Calculated properties

gaseous Mo(OH)⁻, quintet, anion of: hydroxomolybdenum by ωB97X-D3(BJ) -> vibrational zero-point energy 0.313 eV
gaseous Si(CH2SiMe3)F3⁻, doublet, anion of: trifluoro(trimethylsilylmethyl)silane by ωB97X-D3(BJ) (remark: the ion is at best metastable) -> vibrational zero-point energy 3.974 eV
gaseous EtCp⁻, singlet, anion of: ethylcyclopentadienyl radical by ωB97X-D3(BJ) -> vibrational zero-point energy 3.705 eV
gaseous PtCl3⁺, singlet, cation of: platinum trichloride by ωB97X-D3(BJ) -> vibrational zero-point energy 0.107 eV
gaseous CrS⁻, sextet, anion of: chromium monosulfide by ωB97X-D3(BJ) -> vibrational zero-point energy 0.029 eV, vibrational constant ω_e 462 cm^-1
gaseous Si(allyl)(OMe)3, name: (allyl)trimethoxysilane by ωB97X-D3(BJ) -> vibrational zero-point energy 5.463 eV
gaseous RuOBr4, name: tetrabromooxoruthenium by ωB97X-D3(BJ) -> vibrational zero-point energy 0.211 eV, minimum harmonic frequency ω_min 42 cm^-1, harmonic wavenumber of the highest-frequency mode 1139 cm^-1
gaseous TeF5⁺, singlet, cation of: tellurium pentafluoride by ωB97X-D3(BJ) -> vibrational zero-point energy 0.345 eV, minimum harmonic frequency ω_min 99 cm^-1, harmonic wavenumber of the highest-frequency mode 804 cm^-1